[r2SCAN] Sc2SeS (P63/mmc), neutral S vacancy (VS), 32-atom host supercell: mean outward relaxation of the nearest neighbours around the defect = 0.016 Å, maximum displacement of a host atom from its unrelaxed position = 0.040 Å